Simulation summary

NiSi (Pnma), MnP-type structure, axes b < a < c, in tension along [001], other stresses relaxed
functional: r2SCAN
spacing of the Ni-Ni neighbours stretched most by the load at 0% strain in tension: 2.686 Å
spacing of the Ni-Ni neighbours stretched most by the load at 1% strain in tension: 2.702 Å
spacing of the Ni-Ni neighbours stretched most by the load at 2.5% strain in tension: 2.725 Å
spacing of the Ni-Ni neighbours stretched most by the load at 5% strain in tension: 2.768 Å
spacing of the Ni-Ni neighbours stretched most by the load at 7.5% strain in tension: 2.792 Å
spacing of the Ni-Ni neighbours stretched most by the load at 10% strain in tension: 2.844 Å

Ni (Fm$\bar{3}$m), in shear on (001) along [100], other stresses relaxed
functional: PBEsol
separation of the neighboring nickel atoms pulled apart most when sheared to 14% strain: 2.714 Å

NiAl (Pm-3m), in biaxial tension in (100), equal strains in the plane, free along its normal
functional: r2SCAN
remark: past the first instability in r2SCAN
interatomic distance of the Ni-Ni neighbours stretched most by the load at 20% biaxial strain: 3.433 Å
interatomic distance of the Ni-Ni neighbours stretched most by the load at 22% biaxial strain: 3.490 Å
interatomic distance of the Ni-Ni neighbours stretched most by the load at 24% biaxial strain: 3.547 Å
interatomic distance of the Ni-Ni neighbours stretched most by the load at 26% biaxial strain: 3.604 Å
interatomic distance of the Ni-Ni neighbours stretched most by the load at 28% biaxial strain: 3.661 Å